DFT-r2SCAN gives orthorhombic LaPtZn2Ge (Imm2, orthorhombic) an interband imaginary permittivity ε″ at 0.5 eV of 31, an interband imaginary permittivity ε″ at 0.75 eV of 32, an interband imaginary permittivity ε″ at 1 eV of 29, an interband imaginary permittivity ε″ at 1.25 eV of 26, an interband imaginary permittivity ε″ at 1.5 eV of 20 and an interband imaginary permittivity ε″ at 2 eV of 14.
DFT-r2SCAN gives hexagonal Zr3NiAu2Zn3 (P-62m, hexagonal) a Zr 4d partial density of states at the Fermi level per eV per Zr atom of 1.41, a Ni 3d partial density of states at the Fermi level per eV per Ni atom of 0.60, an Au 5d partial density of states at the Fermi level per eV per Au atom of 0.12 and a Zn 3d partial density of states at the Fermi level per eV per Zn atom of 0.016.
DFT-r2SCAN predicts that monoclinic La10Y9S27 (C2/m, monoclinic) has a shortest Y–S bond length of 2.67 angstrom and a shortest La–S bond length of 2.88 angstrom.
r²SCAN+U gives orthorhombic VP2O7 (Fdd2, orthorhombic) a mean Bader charge on vanadium atoms of 2.20 e, a mean Bader charge on phosphorus atoms of 3.90 e and a mean Bader charge on oxygen atoms of -1.43 e.
DFT-r2SCAN gives hexagonal Hf4AlC2P (P-6m2, hexagonal) an electric field gradient Vzz at P of -0.21 ×10²¹ V/m² and a (Vxx − Vyy)/Vzz at the P site of 0.00.
r²SCAN+U+rVV10 gives NaWBr6 (C2/c) an effective mass of electrons along the crystallographic b axis of 1.0 mₑ and an electron m* (∥ a) of 1.1 mₑ.
DFT-HSE06 gives orthorhombic Cs2PdI3Br (Amm2, orthorhombic) a theoretical bandgap energy of 1.96 eV.
r²SCAN+rVV10 predicts that triclinic C11H4F3NS (P-1, triclinic) has an energy above the convex hull of 290 meV atom⁻¹, a cohesive energy of 5.50 eV per atom and a volumetric mass density of 1.79 g/cm^3.